W(110) at a terrace loading of 8.0 F/nm², etch step *WOF2 + *F → WOF3(g) (the W is an adatom, and takes F from the terrace), 1.13 nm² supercell by r²SCAN+rVV10 (remark: the saddle may be that of another motion) → QTAIM charge of the reacting F atom in the transition state -0.70 e
near-interface Al_Ga with added F in a-SiO2/a-InGaZnO4 (model 2), 6.4 Å deep in a-InGaZnO4, measured from interface 1 by DFT-HSE06 (remark: one site in one model; includes a wider rearrangement of the stack; an unsure charge correction; its depth differs with its charge; not checked against measurements) → binding energy of F relative to a free F atom (positive if bound), Fermi level at the VBM of amorphous InGaZnO4 5.11 eV
InGaZnO4 with an amorphous structure, Ga atom (neighbours O at 1.89, 1.94, 1.97 and 1.97 Å; H at 1.69 Å; nearest metal In at 3.00 Å; 1.69 Å from the defect) at an O vacancy holding one H (charge +1; as H on metal; the missing O was bonded to 2 In, 1 Ga and 1 Zn; nearest metals Ga at 2.0 Å, In at 2.3 Å, Zn at 2.3 Å, In at 2.4 Å and Zn at 3.3 Å) by HSE06 on r²SCAN geometries (remark: such values missed their lab check; a learned potential made the glass) → gallium-71 quadrupolar coupling C_Q -8.3 MHz, quadrupolar asymmetry parameter η_Q 0.68
TiSi (Pnma), Si vacancy by PBEsol + dilute-defect thermodynamics with r²SCAN vibrations (remark: the same calculation in r2SCAN missed its lab check on diffusion in compounds) → log10 c_eq (per lattice site) at 400 °C, stoichiometric composition -16.9, log10 of the equilibrium defect concentration per lattice site at 400 °C with 0.2 at.% excess Si -26.9, log10 of the equilibrium defect concentration per lattice site at 400 °C with 0.2 at.% excess Ti -6.6
gas-phase reaction ZnMe(OiPr) → ZnMe(OH) + propene by transition-state theory on ωB97M(2)//PBE0-D3(BJ) (remark: not checked against measurements) → log10 of the high-pressure-limit rate constant in s⁻¹ at 200 °C -14.5, log10 of the high-pressure-limit rate constant in s⁻¹ at 300 °C -9.5, log10 of the high-pressure-limit rate constant in s⁻¹ at 400 °C -6.0
a-SiO2 with an OH site density of 4.1 sites/nm², reaction Ru(chd)(CO)3 → Ru(chd)(CO)2* + CO (Ru(chd)(CO)3 = tricarbonyl(1,3-cyclohexadiene)ruthenium) at a full inhibitor layer of acetic acid (bound by AcOH + OH* → C2H3O2* + H2O; 3.4 per nm²), surface cell area 1.45 nm² by rev-vdW-DF2//r²SCAN+rVV10 (remark: not checked against measurements; one patch of a glass that a learned potential made; the slab has a lower form) → apparent activation energy relative to the separated reactants 1.06 eV, E_TS − E_IS, with the adsorbed state as initial state (IS) 1.69 eV, inhibitor-induced shift in transition-state energy (inhibited minus uninhibited surface, each at its best site) 0.06 eV, energy of the adsorbed products relative to the separated reactants 0.89 eV, ΔE_r for non-interacting reactants going to non-interacting products 1.14 eV
CH2C adsorbed on Mo(321) by rev-vdW-DF2 → Bader net charge Q_ads -1.23 e, change in work function due to adsorption of one adsorbate per 1.11 nm² -0.07 eV, highest adsorbate normal-mode frequency (harmonic approximation) 2746 cm⁻¹
c-boron nitride, B-site Mg, charge -1, atom: N with 3 B at 1.50 Å and 1 Mg at 1.82 Å, 1.8 Å from the defect by PBEsol ΔSCF on r²SCAN geometries (remark: such values missed their lab check) → ΔE_B(N 1s) relative to the perfect crystal -2.03 eV
the gas-phase dissociation CF3CH2CHF2 → CHF2CHCF3 + H, parent molecule: 1,1,1,3,3-pentafluoropropane by r²SCAN-D4//ωB97X-D3(BJ) (remark: not checked against measurements) → BDE(0 K) 4.20 eV
amorphous indium gallium zinc oxide with an atomic ratio of In:Ga:Zn = 10:1:1, In atom (bonded to 6 O; 3.11 Å from the defect) at interstitial H (charge +1; as a hydroxyl; nearest metals In at 2.5 Å, In at 2.6 Å, In at 2.7 Å, In at 2.9 Å and In at 3.1 Å) by LAK on r²SCAN geometries (remark: such values missed their lab check, which had only other elements; a learned potential made the glass; includes a lasting rearrangement of the glass) → C_Q(¹¹⁵In) -209 MHz
the aqueous cleavage of the Si-O bond of Si(CH=CH2)(OH)2-OSiH3 (a cluster model of a low-k film or a silane's monolayer) by water (helped by H3PO4), 3 further explicit waters, etchant at 1 mol/L, associative path by r²SCAN-D4/SMD//B3LYP-D4 (remark: this method missed its lab check; in ωB97M-V/SMD it lies below a neighboring minimum, so is no barrier from that side) → Gibbs free energy of the second transition state (H transfer) relative to the separated reactants at 25 °C 67.1 kJ mol⁻¹
isolated Ne⁰–In⁰ atom pair, for the lowest-energy unrestricted determinant found by scalar-relativistic r²SCAN → 2M_S at R = 0.2 Å 1, 2M_S at R = 0.25 Å 1, 2M_S at R = 0.3 Å 1, 2M_S at R = 0.35 Å 1, 2M_S at R = 0.4 Å 3, 2M_S at R = 0.45 Å 3
amorphous indium gallium zinc oxide with an atomic ratio of In:Ga:Zn = 4:1:1, without defects by LAK ΔSCF on r²SCAN geometries (remark: such values missed their lab check; a learned potential made the glass) → change in the mean binding-energy difference O 1s less In 3d (relative to crystalline In2O3, highest of 4 quenched samples) 0.14 eV, 1-sigma scatter of the change in the average XPS binding energy difference O 1s − In 3d (4 quenched samples) 0.09 eV, change in the mean binding-energy difference O 1s less Zn 2p (relative to crystalline ZnO, mean over 4 quenched samples) -0.53 eV, change in the mean binding-energy difference O 1s less Zn 2p (relative to crystalline ZnO, lowest of 4 quenched samples) -0.70 eV, change in the mean binding-energy difference O 1s less Zn 2p (relative to crystalline ZnO, highest of 4 quenched samples) -0.42 eV, 1-sigma scatter of the change in the average XPS binding energy difference O 1s − Zn 2p (4 quenched samples) 0.12 eV
conversion of adsorbed NH2 and adsorbed oxygen into adsorbed NH and adsorbed OH on Al/Ni-terminated NiAl(110) by RPBE//rev-vdW-DF2 (remark: a lower minimum lies just before the saddle) → activation energy E_a (reference: reactants adsorbed separately) 1.17 eV
slab of AlN(0001) passivated with NH2 on ¾ of its uppermost Al atoms and NH3 on the remaining ¼, after one-for-one replacement of NH2 by Br to a coverage of 6.0 Br/nm², 1.00 nm² supercell by r²SCAN+rVV10 (remark: a rebuilt layer, which a real surface needn't reach; the polar slab has an unscreened field) → E_VBM − E_vac for the upper half of the slab -6.12 eV, CBM of the slab's upper half vs. vacuum -2.11 eV
GaN (0001) surface, 2×2, Ga adatoms, otherwise adsorbate-free, reaction N2H4(g) → N2H3* + H* (dissociative adsorption; N2H3 goes to the Ga rest atom and H to the Ga adatom) at an adatom and the nearest rest atom (bare Ga and bare Ga), 1.05 nm² supercell by r²SCAN+rVV10 (remark: this method missed its lab check on barriers) → surface reaction barrier from the adsorbed reactant, E_act 1.12 eV, TS energy vs. separated reactants -0.78 eV, activation energy of the reverse reaction 0.61 eV